Calculations on Zr2AgIn (space group Cmmm) with WC yield a calculated band gap E$_{g}$ of 0.00 eV.

With r2SCAN meta-GGA, we obtain for CdZn$_{5}$Te$_{6}$ (space group P3m1, No. 156) (in the MgZn$_{5}$Te$_{6}$ lattice) a calculated band gap E$_{g}$ of 1.49 eV.

With HSE06 hybrid DFT, we obtain for SrMg$_{2}$N$_{2}$ (space group P$\bar{3}$m1, No. 164) a calculated band gap E$_{g}$ of 2.88 eV.

With HISS+SOC, we obtain for CoPtSi$_{4}$ (space group P4/mmm, No. 123) (pressure: 9 GPa) a calculated band gap E$_{g}$ of 0.00 eV.

In the lab, unstrained CuAlTe2 (chalcopyrite, I-42d) shows a band gap of 2.06 eV (300 K). Calculations on copper aluminum ditelluride (CuAlTe$_{2}$) (space group I$\bar{4}$2d, No. 122) (under biaxial strain of +3% in the (100) plane, other dimensions fixed) with r2SCAN0 yield a calculated band gap E$_{g}$ of 2.90 eV.

Calculations on Ti$_{3}$V$_{3}$Mo$_{2}$WCo$_{3}$ (space group Imm2, No. 44) with vdW-DF2 yield a calculated band gap E$_{g}$ of 0.00 eV.

Calculations on Ta$_{2}$Ru$_{3}$ (space group I4/mmm, No. 139) with PBEsol+DMFT yield a calculated band gap E$_{g}$ of 0.00 eV.

In the lab, unstrained SiO2 (quartz, P3121) shows a band gap of 9.0 eV (approximate). With HISS, we obtain for silica (SiO$_{2}$) (space group I$\bar{4}$2d, No. 122) (uniaxially strained by +1% along [110]) a calculated band gap E$_{g}$ of 8.49 eV.

With HSEsol+SOC, we obtain for Zn$_{3}$Al (space group Pm$\bar{3}$m, No. 221) a calculated band gap E$_{g}$ of 0.00 eV.

Calculations on CsCa$_{2}$TaO$_{5}$ (space group Immm, No. 71) (in the RbCa$_{2}$TaO$_{5}$ lattice) with CAM-B3LYP yield a calculated band gap E$_{g}$ of 8.02 eV.

With r2SCAN meta-GGA, we obtain for P2O3 (space group Fdd2) a calculated band gap E$_{g}$ of 4.34 eV.

With HISS+SOC, we obtain for Ba2SrNBi (space group P4/mmm) a calculated band gap E$_{g}$ of 0.18 eV.

With HSE12, we obtain for ordered HgS$_{0.5}$Se$_{0.5}$ (space group P$\bar{4}$m2, No. 115) a calculated band gap E$_{g}$ of 0.31 eV.

Calculations on Mg2HgZn2Te5 (space group I-4m2) (at 1.5 GPa) with HISS+SOC yield a calculated band gap E$_{g}$ of 2.00 eV.

Calculations on Y$_{3}$Au$_{2}$Ga (space group P4/mmm, No. 123) (uniaxially strained by +1.5% along [100]) with rMS-RPBEl yield a calculated band gap E$_{g}$ of 0.00 eV.

Calculations on MgOBr (space group C2/m, No. 12) with HSE06+D3 yield a calculated band gap E$_{g}$ of 3.97 eV.